DFT results

crystal, space group, theory, remark, result
La2Y3Ta2O12, C2/m, r2SCAN+D3(BJ)-ATM, "doubtful: a missing or small moment may come from starting with too little spin, or none", DOS within ~0.4 eV of E_F 0.096 states/eV per atom
Ti5Mn3Ge4, C2/m, mBEEF, doubtful, DOS within ~0.4 eV of E_F 0.627 states/eV per atom; spin polarization near E_F 4.19 %; maximum local spin moment 2.637 μ_B